{"formula": "L12 Pt₃Al", "case": "+1.6% biaxial (110) strain at constant perpendicular cell length", "xc": "r2SCAN meta-GGA", "average distance from each atom to its closest neighbor [Å]": 2.750, "minimum first-shell coordination distance d_min of Al [Å]": 2.750, "distance from Al to its farthest first-shell neighbor [Å]": 2.794}
{"formula": "BaPdAs2", "sg": "Cmcm", "case": "on the lattice of BaPdSb2", "xc": "DFT (PBEsol)", "average distance from each atom to its closest neighbor [Å]": 2.915, "As-site bond distance averaged over the first neighbor shell [Å]": 2.732}
{"formula": "BaBiAsO₆", "sg": "P312, No. 149", "case": "fixed SrBiAsO₆ cell", "xc": "r2SCAN meta-GGA", "average distance from each atom to its closest neighbor [Å]": 1.947, "average Ba-site bond length (6 nearest neighbors) [Å]": 2.589}
{"formula": "Mo₄W₅", "sg": "P-3m1, No. 164", "case": "+1.5% shear deformation between [1-100] and [0001]", "xc": "r2SCAN meta-GGA", "average distance from each atom to its closest neighbor [Å]": 2.730, "minimum first-shell coordination distance d_min of Mo [Å]": 2.728, "distance from Mo to its farthest first-shell neighbor [Å]": 2.753}
{"formula": "Sr₃ZnIn₂", "sg": "P4/mmm, No. 123", "case": "fixed Sr₃MgIn₂ cell", "xc": "r2SCAN meta-GGA", "average distance from each atom to its closest neighbor [Å]": 3.538, "average Zn-site bond length (14 nearest neighbors) [Å]": 3.745}
{"formula": "Co3PtGeSi3", "sg": "R3", "case": "on the lattice of Co3NiGeSi3", "xc": "r2SCAN meta-GGA", "average distance from each atom to its closest neighbor [Å]": 2.313, "average Pt-site bond length (13 nearest neighbors) [Å]": 2.573}
{"formula": "Al₈P₄As₃Sb", "sg": "P3m1, No. 156", "case": "uniaxial [11-20] strain of -2.25%, laterally clamped", "xc": "r2SCAN meta-GGA", "average distance from each atom to its closest neighbor [Å]": 2.398, "minimum first-shell coordination distance d_min of Sb [Å]": 2.539, "distance from Sb to its farthest first-shell neighbor [Å]": 2.639}
{"formula": "ZnBiI", "sg": "Cmcm", "case": "on the lattice of ZnSbI", "xc": "r2SCAN+D3(BJ)", "average distance from each atom to its closest neighbor [Å]": 2.647, "average Bi-site bond length (4 nearest neighbors) [Å]": 2.790}
{"formula": "InGa₅P₃Sb₃", "sg": "P3m1, No. 156", "case": "-3% biaxial (11-20) strain at constant perpendicular cell length", "xc": "r2SCAN meta-GGA", "average distance from each atom to its closest neighbor [Å]": 2.435, "minimum first-shell coordination distance d_min of Ga [Å]": 2.319, "distance from Ga to its farthest first-shell neighbor [Å]": 2.595}
{"formula": "RbMgAs", "sg": "P4/nmm, No. 129", "case": "fixed RbMgP cell", "xc": "r2SCAN meta-GGA", "average distance from each atom to its closest neighbor [Å]": 2.948, "average As-site bond length (4 nearest neighbors) [Å]": 2.682}
{"formula": "Ga2Al3P3As2", "sg": "R3m", "case": "+1% biaxial strain in the (0001) plane, other dimensions held", "xc": "r2SCAN meta-GGA", "average distance from each atom to its closest neighbor [Å]": 2.400, "minimum first-shell coordination distance d_min of P [Å]": 2.374, "distance from P to its farthest first-shell neighbor [Å]": 2.411}
{"formula": "Mg₆NPSb₂", "sg": "Fm-3m, No. 225", "case": "fixed Mg₆NPBi₂ cell", "xc": "HSE06 hybrid DFT", "average distance from each atom to its closest neighbor [Å]": 2.399, "average Sb-site bond length (12 nearest neighbors) [Å]": 3.280}
{"formula": "chalcopyrite CuBSe₂", "case": "uniaxial [001] strain of -4.5%, laterally clamped", "xc": "r2SCAN meta-GGA", "average distance from each atom to its closest neighbor [Å]": 2.132, "minimum first-shell coordination distance d_min of Cu [Å]": 2.356, "distance from Cu to its farthest first-shell neighbor [Å]": 2.356}
{"formula": "Rb₂NaInI₄", "sg": "P2/m, No. 10", "case": "+1.5% biaxial (100) strain at constant perpendicular cell length", "xc": "r2SCAN meta-GGA", "average distance from each atom to its closest neighbor [Å]": 3.487, "minimum first-shell coordination distance d_min of Rb [Å]": 3.639, "distance from Rb to its farthest first-shell neighbor [Å]": 3.771}
{"formula": "W₃SiGe₅", "sg": "C2, No. 5", "case": "+5.4% shear deformation between [001] and [010]", "xc": "r2SCAN meta-GGA", "average distance from each atom to its closest neighbor [Å]": 2.593, "minimum first-shell coordination distance d_min of Ge [Å]": 2.587, "distance from Ge to its farthest first-shell neighbor [Å]": 2.807}
{"formula": "ScGe2", "sg": "Cmcm", "case": "+3.6% uniaxial strain along [001], other dimensions held", "xc": "r2SCAN meta-GGA", "average distance from each atom to its closest neighbor [Å]": 2.728, "minimum first-shell coordination distance d_min of Ge [Å]": 2.581, "distance from Ge to its farthest first-shell neighbor [Å]": 3.071}
{"formula": "TiSnS2Te2", "sg": "C2", "case": "on the lattice of WSnS2Te2", "xc": "HSE06 hybrid DFT", "average distance from each atom to its closest neighbor [Å]": 2.469, "average Ti-site bond length (2 nearest neighbors) [Å]": 2.297}
{"formula": "CeFeCoP₂", "sg": "I-4m2, No. 119", "xc": "DFT (PBEsol)", "average distance from each atom to its closest neighbor [Å]": 2.347}
{"formula": "GaAlAs2", "sg": "P3m1", "case": "+1.5% biaxial strain in the (0001) plane, other dimensions held", "xc": "r2SCAN meta-GGA", "average distance from each atom to its closest neighbor [Å]": 2.478, "minimum first-shell coordination distance d_min of Ga [Å]": 2.477, "distance from Ga to its farthest first-shell neighbor [Å]": 2.486}
{"formula": "NbMoSeTe₃", "sg": "P3m1, No. 156", "case": "+3% biaxial (0001) strain at constant perpendicular cell length", "xc": "r2SCAN+rVV10", "average distance from each atom to its closest neighbor [Å]": 2.723, "minimum first-shell coordination distance d_min of Nb [Å]": 2.629, "distance from Nb to its farthest first-shell neighbor [Å]": 2.833}
{"formula": "tantalum pentoxide", "sg": "Pmmn, No. 59", "case": "+1.6% biaxial (100) strain at constant perpendicular cell length", "xc": "r2SCAN meta-GGA", "average distance from each atom to its closest neighbor [Å]": 1.897, "minimum first-shell coordination distance d_min of O [Å]": 1.840, "distance from O to its farthest first-shell neighbor [Å]": 2.239}
{"formula": "MgAu₂F₈", "sg": "C2/m, No. 12", "case": "-4.5% biaxial (001) strain at constant perpendicular cell length", "xc": "r2SCAN+D3(BJ)", "average distance from each atom to its closest neighbor [Å]": 1.914, "minimum first-shell coordination distance d_min of Au [Å]": 1.905, "distance from Au to its farthest first-shell neighbor [Å]": 1.929}
{"formula": "Ca₄As₂BrI", "sg": "R-3m, No. 166", "case": "+4.5% shear deformation between [11-20] and [1-100]", "xc": "r2SCAN meta-GGA", "average distance from each atom to its closest neighbor [Å]": 2.974, "minimum first-shell coordination distance d_min of I [Å]": 3.361, "distance from I to its farthest first-shell neighbor [Å]": 3.437}
{"formula": "CaZn₂P₂", "sg": "P-3m1, No. 164", "case": "uniaxial [11-20] strain of +4.5%, laterally clamped", "xc": "r2SCAN meta-GGA", "average distance from each atom to its closest neighbor [Å]": 2.534, "minimum first-shell coordination distance d_min of Zn [Å]": 2.434, "distance from Zn to its farthest first-shell neighbor [Å]": 2.514}
{"formula": "In5As4Sb", "sg": "I-4", "case": "+3.6% shear strain between [001] and [110]", "xc": "r2SCAN meta-GGA", "average distance from each atom to its closest neighbor [Å]": 2.657, "minimum first-shell coordination distance d_min of Sb [Å]": 2.794, "distance from Sb to its farthest first-shell neighbor [Å]": 2.826}
{"formula": "1T-titanium ditelluride", "case": "fixed TaTe₂ cell", "xc": "rVV10", "average distance from each atom to its closest neighbor [Å]": 2.795, "average Ti-site bond length (6 nearest neighbors) [Å]": 2.795}
{"formula": "W2Nb3C5", "sg": "P-6m2", "case": "on the lattice of W2Mo3C5", "xc": "r2SCAN meta-GGA", "average distance from each atom to its closest neighbor [Å]": 2.176, "average Nb-site bond length (6 nearest neighbors) [Å]": 2.223}
{"formula": "InAgSe₂", "sg": "P2/m, No. 10", "case": "fixed YAgSe₂ cell", "xc": "r2SCAN meta-GGA", "average distance from each atom to its closest neighbor [Å]": 2.641, "average In-site bond length (6 nearest neighbors) [Å]": 2.829}
{"formula": "Mg₂NiCu₃", "sg": "R-3m, No. 166", "case": "fixed Mg₂IrCu₃ cell", "xc": "r2SCAN meta-GGA", "average distance from each atom to its closest neighbor [Å]": 2.578, "average Ni-site bond length (12 nearest neighbors) [Å]": 2.700}
{"formula": "Hf₃ZrO₈", "sg": "P-4m2, No. 115", "case": "-2.25% biaxial (100) strain at constant perpendicular cell length", "xc": "DFT (PBEsol)", "average distance from each atom to its closest neighbor [Å]": 2.059, "minimum first-shell coordination distance d_min of Hf [Å]": 2.051, "distance from Hf to its farthest first-shell neighbor [Å]": 2.071}
{"formula": "WMnMoAl", "sg": "F-43m", "case": "on the lattice of WMnFeAl", "xc": "r2SCAN meta-GGA", "average distance from each atom to its closest neighbor [Å]": 2.519, "average Mo-site bond length (8 nearest neighbors) [Å]": 2.519}
{"formula": "NaSr₂CsCl₆", "sg": "R3, No. 146", "case": "fixed NaSr₂TlCl₆ cell", "xc": "r2SCAN meta-GGA", "average distance from each atom to its closest neighbor [Å]": 2.887, "average Cs-site bond length (6 nearest neighbors) [Å]": 3.531}